Computed values

Task: estimate the r2SCAN meta-GGA result for HfIrPtNi [#47].
Answer: formation energy -0.85 eV per atom